When hexagonal HfPtAl (P-62m) (at the r2SCAN equilibrium geometry) is calculated with DFT-r2SCAN, the ⟨v_F⟩ is 3.99 ×10⁵ m/s.
We ran DFT-HSE06 on C40 niobium disilicide (at the r2SCAN equilibrium geometry) and found that its ⟨v_F⟩ is 5.70 ×10⁵ m/s.
We ran r2SCAN with spin–orbit coupling on LuAuIn (P-62m) (r2SCAN structure) and found that its ⟨v_F⟩ is 6.50 ×10⁵ m/s.
We ran DFT-r2SCAN on hexagonal Li2Ni12P7 (P-6) (at the r2SCAN equilibrium geometry) and found that its ⟨v_F⟩ is 2.86 ×10⁵ m/s.
We ran DFT-PBEsol on orthorhombic Lu2AlSi2 (Immm) (r2SCAN-relaxed structure, a < b < c) and found that its ⟨v_F⟩ is 5.86 ×10⁵ m/s.
When tetragonal Pd2Be (I4/mmm) (at the r2SCAN equilibrium geometry) is calculated with DFT-HSE06, the ⟨v_F⟩ is 11.5 ×10⁵ m/s.
When hexagonal ScRu2 (P63/mmc) (at the r2SCAN equilibrium geometry) is calculated with DFT-PBEsol, the ⟨v_F⟩ is 3.26 ×10⁵ m/s.
We ran DFT-HSE06 on orthorhombic HfPtSi (Pnma) (DFT-r2SCAN optimised structure, b_0 < a_0 < c_0) (remark: its Fermi surface is small, so slight doping could change this greatly) and found that its ⟨v_F⟩ is 4.50 ×10⁵ m/s.